First-principles data

Within a collision-limit estimate on r2SCAN-D4//PBE0-D3(BJ), the gas-phase reaction In(dmae)3 → In(dmae)2 + dmae (dmae: 2-dimethylaminoethoxo) (remark: not checked against measurements) is found to have a log10 of an upper bound on the high-pressure rate constant in s⁻¹ (200 °C) of -11.1, a log10 of an upper bound on the high-pressure rate constant in s⁻¹ (300 °C) of -5.4 and a log10 of an upper bound on the high-pressure rate constant in s⁻¹ (400 °C) of -1.3.

the reaction Co(EtCp)2(g) + SiHCl3(g) → CoSi(s) + 2 cyclo[C(CHCH3)CHCHCHCH](g) + 3 HCl(g) was studied in r2SCAN+rVV10//rev-vdW-DF2 (remark: this method missed its lab check, putting depositions too far uphill), where its electronic reaction energy equals 3.72 eV, its reaction free energy with each gas at 1 bar (200 °C) equals 1.31 eV, its reaction free energy with each gas at 1 bar (300 °C) equals 0.87 eV and its reaction free energy with each gas at 1 bar (400 °C) equals 0.43 eV.